Relaxed structures from a DFT study of a Ga vacancy near the interface of Al2SiO5 on GaN(0001)

They can include metastable forms and reference structures, such as a clean host or a free molecule. Learned potentials proposed many of the starting structures, and made any amorphous part.

A periodic cell (Al30Ga74H4N75O76Si15, charge +3), relaxed in r2SCAN:
274
Lattice="11.4785 0 0 -0.4415 11.47 0 0.5053 -0.5656 23.5528" pbc="T T T"
N 3.573 0.916 0.05
N 7.239 8.607 0.003
N 0.439 1.655 0.07
N 2.659 3.94 0.082
N 8.064 5.535 0.057
N 10.268 7.831 0.08
N 0.985 10.129 0.06
N 9.363 10.858 0.102
Ga 8.45 0.728 0.497
Ga 5.377 1.463 0.502
N 4.924 6.265 0.515
Ga 3.558 7.568 0.495
Ga 10.664 3.003 0.645
Ga 7.547 3.731 0.562
Ga 4.453 4.421 0.573
Ga 1.394 5.285 0.623
Ga 9.857 5.992 0.633
Ga 6.739 6.841 0.554
Ga 5.867 9.818 0.578
Ga 2.8 10.561 0.607
Ga 2.211 2.169 0.692
Ga 0.564 8.329 0.666
Ga 8.917 9.069 0.74
Ga -0.35 11.37 0.725
N 8.459 0.693 2.496
N 5.398 1.412 2.499
Ga 4.91 6.277 2.524
N 2.261 2.173 2.625
N 10.666 2.978 2.602
N 7.577 3.774 2.567
N 4.462 4.416 2.623
N 1.396 5.288 2.592
N 9.779 6.034 2.616
N 6.742 6.812 2.58
N 3.54 7.607 2.586
N 0.536 8.331 2.603
N 5.861 9.83 2.579
N 2.748 10.619 2.573
N -0.369 11.362 2.649
N 8.903 9.083 2.681
Ga 6.72 0.153 3.174
Ga 3.632 0.925 3.191
Ga 0.494 1.688 3.245
Ga 8.889 2.478 3.182
Ga 5.825 3.197 3.159
Ga 2.698 3.975 3.191
Ga 11.108 4.761 3.221
Ga 7.988 5.569 3.241
Ga 1.845 7.053 3.231
Ga 10.258 7.817 3.236
Ga 4.069 9.345 3.172
Ga 0.991 10.113 3.237
Ga 9.328 10.889 3.231
Ga 7.14 8.513 3.271
N 6.747 0.084 5.146
N 8.875 2.527 5.149
N 5.847 3.193 5.13
N 4.092 9.354 5.147
N 3.638 0.944 5.161
N 0.496 1.689 5.199
N 2.687 3.979 5.16
N 11.091 4.779 5.175
N 1.858 7.039 5.188
N 10.303 7.846 5.184
N 1 10.129 5.194
N 9.332 10.868 5.184
N 7.903 5.797 5.316
N 7.192 8.276 5.33
Ga 11.554 -0.101 5.847
Ga 8.483 0.704 5.812
Ga 5.423 1.362 5.795
Ga 2.256 2.16 5.83
Ga 10.66 2.987 5.807
Ga 7.555 3.809 5.815
Ga 1.386 5.264 5.829
Ga 9.824 6.103 5.829
N 6.853 6.842 5.846
Ga 8.967 9.066 5.847
Ga 5.852 9.764 5.838
Ga 2.745 10.662 5.841
Ga 4.414 4.152 5.854
Ga 3.422 7.781 5.889
Ga 0.541 8.373 5.856
N 6.835 6.83 7.405
N 5.404 1.457 7.727
N 10.711 2.981 7.747
N 7.619 3.748 7.734
N 4.527 4.506 7.693
N 9.891 6.06 7.747
N 3.676 7.565 7.728
N 11.593 -0.093 7.804
N 8.518 0.696 7.75
N 2.323 2.205 7.785
N 1.454 5.274 7.754
N 0.61 8.365 7.795
N 8.993 9.11 7.773
N 5.852 9.861 7.754
N 2.774 10.615 7.792
Ga 8.115 5.543 8.267
Ga 5.016 6.288 8.286
Ga 7.217 8.599 8.314
Ga 6.747 0.199 8.364
Ga 3.66 0.925 8.437
Ga 0.533 1.698 8.42
Ga 8.959 2.475 8.398
Ga 5.861 3.231 8.389
Ga 2.747 4.005 8.424
Ga 11.173 4.75 8.392
Ga 1.894 7.043 8.426
Ga 10.322 7.839 8.418
Ga 4.101 9.352 8.464
Ga 1.013 10.149 8.51
Ga 9.379 10.888 8.456
N 8.083 5.566 10.184
N 4.982 6.263 10.247
N 7.159 8.549 10.233
N 6.73 0.224 10.271
N 8.961 2.494 10.344
N 5.829 3.264 10.305
N 11.182 4.754 10.321
N 1.917 7.052 10.33
N 10.338 7.823 10.339
N 3.657 0.915 10.389
N 0.517 1.693 10.369
N 2.759 4.01 10.361
N 4.087 9.299 10.389
N 9.325 10.858 10.418
N 1.002 10.174 10.51
Ga 7.615 3.808 10.848
Ga 2.302 2.204 10.903
Ga 9.845 6.044 10.861
Ga 6.737 6.782 10.877
Ga 5.874 9.873 10.887
Ga 8.456 0.713 10.988
Ga 5.423 1.461 10.954
Ga 10.711 3.005 11.005
Ga 4.525 4.522 11.029
Ga 1.445 5.298 10.987
Ga 0.614 8.327 10.986
Ga 8.914 9.019 11.009
Ga 11.501 -0.063 11.082
Ga 3.674 7.51 11.086
Ga 2.836 10.596 11.153
H 8.906 8.642 12.484
O 6.078 10.315 12.589
O 7.575 3.84 12.689
O 9.788 5.668 12.689
O 6.83 6.408 12.651
O 8.371 1.083 12.84
O 5.478 1.813 12.798
O 2.25 2.082 12.753
O 3.595 7.026 12.845
O 1.025 8.187 12.784
O 11.097 0.373 12.914
O 11.117 3.158 12.89
O 4.184 4.168 12.875
O 1.175 5.471 12.857
O 3.345 10.466 12.906
Al 7.136 2.266 13.409
Al 0.628 1.776 13.53
Al 11.136 4.835 13.5
Al 8.191 5.438 13.509
Al 3.886 2.238 13.597
Al 2.154 6.686 13.769
Al 9.517 0.179 13.914
Si 6.46 10.073 14.103
O 8.149 10.093 14.059
Si 0.569 8.84 14.207
Al 6.351 7.053 14.27
Si 4.28 4.78 14.409
O 10.499 8.89 14.447
O 1.341 10.235 14.44
Si 2.884 10.816 14.401
O 8.129 7.039 14.589
O 5.926 8.652 14.628
O 3.481 0.918 14.675
O 5.564 5.604 14.823
O 8.772 4.476 14.864
Al 8.849 8.627 14.872
O 2.938 5.513 15.049
O 6.457 -0.276 15.143
O 7.169 2.373 15.079
O 4.1 3.268 15.1
O 1.167 7.558 15.099
O 0.794 1.715 15.196
O 11.201 5.252 15.267
O 9.741 0.744 15.495
O 3.551 10.284 15.856
Si 9.77 4.756 16.028
Al 0.096 6.765 16.441
O 8.64 9.162 16.47
Al 5.606 -0.361 16.642
Al 1.045 0.831 16.596
Si 6.692 2.43 16.558
Al 3.623 2.376 16.684
O 5.314 1.532 16.823
O 10.091 3.384 16.884
O 1.726 3.519 16.941
Al 2.736 5.031 16.895
O 9.703 6.123 16.945
O 0.747 10.581 16.892
Al 9.487 1.364 17.035
O 6.616 3.897 17.172
O 2.681 0.987 17.305
O 1.459 6.179 17.417
O 11.156 8.149 17.432
Al 2.647 10.651 17.404
O 3.89 6.656 17.534
O 7.77 1.624 17.558
O 6.745 6.84 17.558
Al 11.699 3.258 17.728
O 3.976 3.887 17.68
O 6.542 10.165 17.768
O 11.294 1.403 17.91
Si 8.145 9.7 17.857
Si 0.388 9.429 17.995
O 9.368 -0.288 18.243
Al 8.438 6.769 18.168
O 2.027 9.065 18.208
O 4.209 10.83 18.217
Si 5.331 6.968 18.286
Al 2.438 7.332 18.397
Al 5.524 4.068 18.489
O 8.395 8.444 18.88
O 11.308 4.133 19.193
O 4.986 8.293 19.162
Al 5.426 10.045 19.189
O 11.247 10.199 19.24
Al 10.741 0.148 19.268
O 8.778 5.336 19.261
O 5.398 5.639 19.338
Al 7.51 1.794 19.406
O 9.151 2.573 19.474
O 6.164 2.91 19.654
Si 9.736 4.128 19.66
O 7.105 0.151 20.028
O 2.2 6.929 20.017
O 10.653 0.909 20.922
O 5.372 9.986 21.049
Al 5.636 5.955 21.064
O 1.753 -0.371 21.329
O 1.382 2.558 21.312
O 10.096 3.868 21.302
O 2.352 4.698 21.307
O 9.412 7.254 21.302
O 6.365 7.504 21.314
O 8.062 9.864 21.345
O 7.632 2.122 21.359
O 4.566 2.459 21.436
O 2.928 9.013 21.399
Al 9.414 2.181 21.528
Si 6.15 2.94 21.522
Al 0.455 4.226 21.536
O 0.373 6.052 21.474
Si 2.404 6.328 21.485
O 0.235 8.645 21.467
Si 6.761 10.79 21.472
O 6.357 4.541 21.648
O 4.091 6.64 21.604
Al 7.963 8.141 21.628
Al 4.604 8.45 21.592
Al 0.802 0.978 21.761
Al 3.031 3.154 21.778
Si 1.519 9.591 21.831
Si 10.893 7.307 21.868
H 4.033 0.368 22.581
H 8.598 4.973 22.589
H 9.866 10.21 22.635
N 7.172 -0.361 23.26
N 9.439 1.94 23.441
N 2.289 6.516 23.375
N 6.291 2.667 23.453
N 11.67 4.172 23.513
N 4.635 8.751 23.525

A periodic cell (Al30Ga74H4N75O76Si15, charge +3), relaxed in r2SCAN:
274
Lattice="11.4785 0 0 -0.4415 11.47 0 0.5053 -0.5656 23.5528" pbc="T T T"
N 3.588 0.912 0.032
N 7.244 8.604 0.036
N 0.999 10.126 0.046
N 0.476 1.648 0.058
N 2.714 3.955 0.091
N 8.084 5.532 0.124
N 10.291 7.842 0.073
N 9.385 10.843 0.101
Ga 8.46 0.695 0.486
Ga 5.381 1.472 0.492
Ga 7.568 3.67 0.481
Ga 9.935 5.991 0.523
Ga 6.676 6.845 0.545
Ga 3.646 7.524 0.531
Ga 10.697 2.987 0.616
Ga 4.515 4.513 0.584
Ga 1.432 5.284 0.603
Ga 0.603 8.326 0.646
Ga 5.855 9.821 0.567
Ga 2.823 10.542 0.572
Ga 2.248 2.183 0.678
Ga 8.93 9.057 0.734
Ga -0.326 11.366 0.711
N 8.47 0.658 2.487
N 5.401 1.422 2.491
N 7.608 3.691 2.514
N 2.758 10.609 2.549
N 2.299 2.193 2.617
N 10.697 2.961 2.584
N 4.539 4.519 2.601
N 1.444 5.286 2.578
N 9.862 6.018 2.562
N 6.746 6.779 2.564
N 3.657 7.537 2.58
N 0.576 8.316 2.593
N 5.865 9.831 2.575
N -0.356 11.36 2.641
Ga 8.074 5.492 2.746
N 8.917 9.054 2.683
Ga 8.936 2.424 3.142
Ga 5.828 3.202 3.135
Ga 6.717 0.155 3.167
Ga 3.638 0.913 3.182
Ga 0.538 1.681 3.239
Ga 2.769 3.996 3.185
Ga 11.177 4.731 3.177
Ga 5.008 6.299 3.208
Ga 1.906 7.049 3.226
Ga 10.292 7.808 3.201
Ga 4.071 9.339 3.177
Ga 1.007 10.109 3.221
Ga 9.344 10.865 3.218
Ga 7.136 8.518 3.25
N 6.713 0.138 5.141
N 3.611 0.942 5.146
N 8.946 2.427 5.114
N 5.836 3.225 5.106
N 11.176 4.726 5.138
N 4.023 9.388 5.143
N 0.539 1.685 5.194
N 2.824 4.03 5.155
N 1.908 7.061 5.184
N 10.274 7.821 5.156
N 0.969 10.13 5.174
N 9.319 10.801 5.174
N 5.209 6.472 5.294
N 6.982 8.321 5.306
Ga 11.547 -0.108 5.838
Ga 8.477 0.607 5.81
Ga 5.351 1.403 5.787
Ga 2.319 2.23 5.82
Ga 10.705 2.95 5.807
Ga 4.596 4.559 5.808
Ga 1.509 5.27 5.808
N 6.597 6.896 5.825
Ga 3.662 7.635 5.835
Ga 0.606 8.375 5.838
Ga 8.878 9.003 5.829
Ga 5.752 9.84 5.825
Ga 2.718 10.648 5.834
Ga 7.526 3.382 5.866
Ga 10.172 6.112 5.877
N 6.622 6.873 7.396
N 8.473 0.702 7.743
N 5.357 1.486 7.72
N 10.678 2.981 7.737
N 7.578 3.742 7.698
N 4.487 4.537 7.726
N 1.41 5.287 7.739
N 9.814 6.048 7.701
N 8.897 9.097 7.747
N 5.771 9.909 7.749
N 11.535 -0.09 7.793
N 2.287 2.225 7.779
N 3.595 7.603 7.755
N 0.536 8.37 7.775
N 2.71 10.641 7.789
Ga 7.992 5.58 8.184
Ga 7.1 8.624 8.303
Ga 6.687 0.225 8.364
Ga 3.611 0.939 8.436
Ga 0.511 1.697 8.413
Ga 8.943 2.471 8.415
Ga 5.77 3.261 8.399
Ga 2.727 4.018 8.417
Ga 11.148 4.738 8.396
Ga 4.883 6.318 8.363
Ga 1.849 7.071 8.415
Ga 10.252 7.863 8.398
Ga 9.326 10.88 8.447
Ga 4.02 9.362 8.462
Ga 0.962 10.157 8.501
N 8.02 5.579 10.116
N 7.097 8.564 10.222
N 6.682 0.243 10.269
N 8.918 2.506 10.343
N 5.784 3.281 10.313
N 11.134 4.764 10.311
N 4.917 6.279 10.307
N 1.859 7.062 10.328
N 10.274 7.828 10.306
N 3.613 0.929 10.391
N 0.475 1.704 10.361
N 2.712 4.025 10.369
N 4.032 9.315 10.393
N 9.278 10.863 10.409
N 0.95 10.183 10.497
Ga 7.568 3.827 10.838
Ga 9.783 6.049 10.832
Ga 2.26 2.221 10.909
Ga 6.685 6.794 10.87
Ga 5.812 9.889 10.887
Ga 8.406 0.717 10.99
Ga 5.378 1.476 10.962
Ga 10.673 3.014 11.013
Ga 1.399 5.315 10.998
Ga 0.554 8.335 10.971
Ga 8.853 9.024 10.996
Ga 11.458 -0.053 11.075
Ga 4.471 4.533 11.061
Ga 3.607 7.534 11.112
Ga 2.786 10.607 11.154
H 8.875 8.629 12.466
O 6.829 6.419 12.64
O 6.078 10.343 12.577
O 7.554 3.853 12.681
O 9.756 5.684 12.66
O 8.344 1.097 12.84
O 5.45 1.827 12.805
O 2.217 2.096 12.758
O 0.969 8.201 12.754
O 11.075 0.385 12.91
O 11.082 3.169 12.89
O 4.145 4.167 12.912
O 1.14 5.466 12.878
O 3.555 7.036 12.867
O 3.325 10.442 12.898
Al 7.109 2.28 13.414
Al 0.601 1.793 13.541
Al 11.082 4.846 13.518
Al 8.177 5.44 13.513
Al 3.853 2.241 13.616
Al 2.149 6.644 13.808
Al 9.497 0.186 13.903
O 8.147 10.091 14.042
Si 6.457 10.083 14.091
Si 0.553 8.832 14.189
Al 6.332 7.055 14.257
O 1.325 10.224 14.439
Si 2.87 10.8 14.395
Si 4.28 4.765 14.452
O 10.486 8.864 14.451
O 8.106 7.026 14.6
O 5.917 8.659 14.599
O 3.454 0.9 14.655
O 8.854 4.467 14.828
O 5.577 5.592 14.819
Al 8.835 8.618 14.868
O 6.467 -0.267 15.138
O 7.14 2.434 15.081
O 4.096 3.253 15.136
O 2.956 5.516 15.109
O 1.175 7.561 15.083
O 0.788 1.761 15.209
O 11.211 5.284 15.287
O 9.737 0.773 15.47
O 3.554 10.283 15.85
Si 9.782 4.778 16.051
Al 0.114 6.783 16.433
O 8.625 9.183 16.451
Al 5.621 -0.374 16.643
Al 1.086 0.875 16.6
Si 6.704 2.453 16.576
O 5.341 1.531 16.841
Al 3.676 2.401 16.756
O 10.115 3.422 16.929
O 0.769 10.62 16.894
Al 9.514 1.352 17.026
O 1.75 3.54 17.03
Al 2.77 5.051 16.985
O 9.671 6.142 16.957
O 6.642 3.905 17.228
O 2.715 1.007 17.317
O 1.461 6.203 17.434
O 11.16 8.18 17.387
Al 2.662 10.659 17.402
O 7.802 1.619 17.532
O 4.029 3.9 17.738
O 3.892 6.628 17.714
O 6.702 6.803 17.739
Al 11.711 3.273 17.786
Si 8.144 9.697 17.849
O 6.534 10.134 17.754
O 11.305 1.411 17.913
Si 0.397 9.446 17.971
O 9.374 -0.282 18.233
Al 8.425 6.756 18.227
O 2.029 9.076 18.201
O 4.221 10.82 18.217
Si 5.318 6.915 18.534
Al 2.409 7.346 18.455
Al 5.579 4.095 18.584
O 8.422 8.457 18.873
Al 5.447 10.078 19.219
O 11.251 10.19 19.228
Al 10.757 0.141 19.258
O 11.329 4.088 19.301
O 8.82 5.328 19.285
O 4.969 8.311 19.325
Al 7.536 1.714 19.371
O 9.149 2.547 19.504
O 6.214 2.828 19.647
O 5.397 5.588 19.56
Si 9.725 4.105 19.713
O 7.096 0.069 19.956
O 2.069 6.97 20.063
O 10.688 0.893 20.912
O 5.36 10.03 21.101
O 1.772 -0.377 21.308
O 1.429 2.552 21.297
O 10.066 3.829 21.349
O 2.337 4.718 21.296
O 9.394 7.288 21.316
O 7.642 1.931 21.375
O 4.614 2.592 21.422
O 6.37 7.481 21.359
O 2.943 9.027 21.388
O 8.06 9.878 21.368
Al 9.428 2.124 21.511
Si 6.238 2.918 21.487
Al 0.46 4.215 21.458
O 6.711 4.459 21.532
Al 5.679 5.857 21.461
O 0.287 6.017 21.487
Si 2.434 6.346 21.49
O 4.065 6.665 21.516
Al 4.627 8.424 21.494
O 0.235 8.651 21.461
Si 6.76 10.812 21.481
Al 0.841 0.977 21.744
Al 7.944 8.152 21.655
Al 3.055 3.195 21.783
Si 10.885 7.316 21.85
Si 1.532 9.585 21.812
H 4.045 0.352 22.563
H 9.892 10.189 22.634
H 8.549 4.967 22.651
N 7.18 -0.36 23.278
N 9.474 1.902 23.427
N 6.304 2.674 23.444
N 2.327 6.509 23.382
N 11.717 4.142 23.484
N 5.473 5.702 23.537
N 4.642 8.723 23.512

A periodic cell (Al30Ga74H4N75O76Si15, charge +1, net moment 2 μB), relaxed in r2SCAN:
274
Lattice="11.4785 0 0 -0.4415 11.47 0 0.5053 -0.5656 23.5528" pbc="T T T"
N 3.622 0.928 0.041
N 5.027 6.293 0.024
N 1.03 10.137 0.046
N 0.51 1.667 0.061
N 2.748 3.974 0.114
N 8.115 5.557 0.1
N 10.325 7.845 0.075
N 7.273 8.601 0.067
N 9.42 10.879 0.068
Ga 8.491 0.727 0.487
Ga 5.418 1.502 0.504
Ga 10.724 3.002 0.643
Ga 7.613 3.739 0.561
Ga 4.554 4.537 0.622
Ga 1.46 5.3 0.643
Ga 9.915 6.004 0.617
Ga 3.689 7.535 0.566
Ga 5.881 9.84 0.562
Ga 2.851 10.559 0.594
Ga 2.282 2.199 0.698
Ga 6.752 6.824 0.669
Ga 0.628 8.334 0.664
Ga 8.981 9.09 0.713
Ga -0.294 11.384 0.714
N 8.503 0.683 2.473
N 5.427 1.46 2.49
N 7.644 3.743 2.543
N 5.876 9.885 2.525
N 2.335 2.209 2.626
N 10.73 2.975 2.59
N 4.565 4.547 2.628
N 1.475 5.298 2.597
N 9.875 6.03 2.584
N 3.696 7.548 2.608
N 0.612 8.329 2.601
N 8.999 9.104 2.626
N 2.789 10.623 2.563
N -0.307 11.382 2.633
N 6.819 6.79 2.674
Ga 6.745 0.193 3.162
Ga 3.676 0.932 3.2
Ga 0.569 1.701 3.246
Ga 8.956 2.451 3.162
Ga 5.872 3.236 3.172
Ga 2.796 4.01 3.213
Ga 11.196 4.755 3.208
Ga 1.932 7.061 3.244
Ga 10.313 7.817 3.217
Ga 7.206 8.611 3.198
Ga 4.114 9.355 3.186
Ga 1.035 10.118 3.237
Ga 9.387 10.9 3.218
Ga 8.135 5.491 3.281
Ga 5.059 6.319 3.256
N 6.724 0.223 5.124
N 8.959 2.449 5.117
N 5.884 3.278 5.134
N 7.218 8.84 5.088
N 3.653 0.95 5.162
N 0.573 1.696 5.193
N 2.791 4.019 5.177
N 11.174 4.744 5.154
N 1.903 7.056 5.192
N 10.259 7.786 5.164
N 4.07 9.368 5.153
N 0.994 10.11 5.188
N 9.396 10.903 5.166
N 5.122 6.354 5.427
Ga 7.68 3.79 5.694
Ga 9.755 5.968 5.692
Ga 11.592 -0.085 5.83
Ga 8.493 0.684 5.785
Ga 5.414 1.483 5.782
Ga 2.331 2.221 5.819
Ga 10.713 2.963 5.776
Ga 4.546 4.484 5.848
Ga 1.443 5.273 5.81
Ga 0.552 8.326 5.823
Ga 8.962 9.1 5.784
Ga 5.809 9.912 5.783
Ga 2.751 10.64 5.826
Ga 3.62 7.634 5.859
N 6.287 6.864 6.059
N 6.486 6.756 7.472
N 9.756 6.032 7.649
N 8.47 0.683 7.734
N 5.356 1.463 7.726
N 10.672 2.967 7.724
N 7.569 3.734 7.658
N 8.888 9.079 7.726
N 5.771 9.879 7.726
N 11.536 -0.106 7.794
N 2.272 2.193 7.786
N 4.444 4.476 7.772
N 1.393 5.272 7.751
N 3.575 7.579 7.778
N 0.521 8.354 7.772
N 2.713 10.619 7.789
Ga 7.989 5.52 8.219
Ga 6.691 0.2 8.341
Ga 11.099 4.752 8.335
Ga 10.227 7.812 8.334
Ga 7.094 8.586 8.263
Ga 3.613 0.922 8.421
Ga 0.491 1.685 8.399
Ga 8.911 2.471 8.353
Ga 5.797 3.236 8.368
Ga 2.687 3.982 8.421
Ga 4.802 6.248 8.428
Ga 1.82 7.055 8.41
Ga 4.024 9.341 8.447
Ga 9.316 10.86 8.419
Ga 0.956 10.134 8.479
N 8.001 5.56 10.149
N 7.083 8.534 10.199
N 6.674 0.218 10.26
N 8.904 2.491 10.314
N 5.778 3.257 10.307
N 11.113 4.753 10.284
N 1.846 7.046 10.332
N 10.259 7.805 10.272
N 3.603 0.909 10.389
N 0.461 1.685 10.359
N 2.689 3.998 10.379
N 4.883 6.25 10.357
N 4.026 9.293 10.387
N 9.266 10.845 10.395
N 0.941 10.164 10.491
Ga 7.557 3.799 10.833
Ga 9.771 6.035 10.818
Ga 5.371 1.455 10.945
Ga 2.245 2.193 10.901
Ga 6.664 6.775 10.87
Ga 0.53 8.316 10.948
Ga 5.809 9.867 10.864
Ga 8.401 0.708 10.958
Ga 10.657 3.002 10.973
Ga 1.376 5.294 10.971
Ga 8.845 8.999 10.958
Ga 11.444 -0.074 11.053
Ga 4.454 4.491 11.055
Ga 3.585 7.523 11.125
Ga 2.777 10.587 11.135
H 8.864 8.614 12.436
O 6.813 6.416 12.649
O 6.034 10.288 12.574
O 7.539 3.838 12.681
O 9.748 5.673 12.659
O 0.935 8.181 12.745
O 8.318 1.081 12.823
O 5.432 1.809 12.8
O 2.201 2.079 12.758
O 11.055 0.367 12.901
O 11.065 3.154 12.874
O 4.131 4.148 12.916
O 1.138 5.448 12.867
O 3.539 7.056 12.892
O 3.304 10.427 12.89
Al 7.09 2.265 13.408
Al 0.579 1.775 13.523
Al 11.082 4.831 13.491
Al 8.162 5.432 13.495
Al 3.838 2.225 13.613
Al 2.13 6.63 13.804
Al 9.474 0.174 13.881
O 8.123 10.079 14.018
Si 6.434 10.064 14.084
Si 0.532 8.814 14.177
Al 6.323 7.043 14.266
Si 4.268 4.749 14.45
O 10.468 8.867 14.446
O 1.315 10.199 14.436
Si 2.857 10.782 14.386
O 8.099 7.023 14.601
O 5.913 8.645 14.629
O 3.434 0.881 14.651
O 8.796 4.469 14.833
O 5.561 5.58 14.824
Al 8.817 8.618 14.852
O 6.446 -0.279 15.126
O 7.111 2.417 15.079
O 4.083 3.239 15.14
O 2.947 5.506 15.106
O 1.143 7.538 15.078
O 0.761 1.727 15.197
O 11.195 5.25 15.268
O 9.701 0.753 15.455
O 3.543 10.268 15.845
Si 9.763 4.754 16.026
Al 0.1 6.754 16.441
O 8.627 9.21 16.428
Al 5.614 -0.374 16.64
Al 1.073 0.825 16.575
Si 6.681 2.445 16.579
O 5.315 1.524 16.841
Al 3.632 2.406 16.767
O 10.103 3.367 16.852
O 9.682 6.112 16.949
O 0.764 10.578 16.88
Al 9.499 1.363 17.005
O 1.784 3.511 16.971
Al 2.786 5.048 16.98
O 6.617 3.9 17.224
O 2.695 0.98 17.309
O 1.47 6.188 17.427
O 11.156 8.15 17.407
Al 2.66 10.636 17.401
O 7.787 1.619 17.531
Al 0.239 3.243 17.693
O 3.904 6.617 17.701
O 6.717 6.787 17.736
O 4.02 3.893 17.76
Si 8.152 9.702 17.836
O 6.539 10.14 17.751
O 11.311 1.393 17.879
Si 0.392 9.424 17.978
O 9.378 -0.279 18.226
Al 8.437 6.743 18.233
O 2.027 9.057 18.205
O 4.22 10.805 18.213
Si 5.331 6.904 18.533
Al 2.423 7.329 18.457
Al 5.577 4.091 18.603
O 8.443 8.452 18.84
O 11.329 4.112 19.148
Al 5.455 10.069 19.217
O 11.249 10.195 19.219
Al 10.759 0.153 19.253
O 8.841 5.322 19.286
O 4.984 8.308 19.297
Al 7.553 1.733 19.389
O 9.175 2.553 19.472
O 5.401 5.591 19.566
O 6.22 2.829 19.653
Si 9.78 4.102 19.669
O 7.122 0.08 19.966
O 2.116 6.952 20.065
O 10.71 0.907 20.907
O 5.376 10.029 21.089
O 1.779 -0.373 21.303
O 1.454 2.571 21.322
O 10.158 3.824 21.298
O 2.37 4.724 21.335
O 9.424 7.295 21.318
O 7.681 1.97 21.364
O 4.645 2.589 21.445
O 6.389 7.499 21.359
O 2.961 9.035 21.373
O 8.07 9.855 21.36
Al 9.46 2.15 21.532
Si 6.269 2.934 21.528
O 6.725 4.477 21.525
Al 5.71 5.878 21.515
O 0.331 6.025 21.486
Si 2.461 6.352 21.513
O 4.094 6.674 21.537
Al 4.643 8.434 21.529
O 0.266 8.647 21.458
Si 6.783 10.805 21.48
Al 0.499 4.231 21.584
Al 7.966 8.136 21.704
Al 0.864 0.99 21.754
Al 3.091 3.202 21.815
Si 1.554 9.591 21.819
Si 10.913 7.313 21.867
H 4.078 0.367 22.573
H 8.569 5.014 22.633
H 9.932 10.238 22.602
N 7.207 -0.338 23.259
N 9.5 1.94 23.435
N 2.362 6.523 23.401
N 6.35 2.705 23.455
N 11.734 4.171 23.528
N 4.661 8.736 23.512
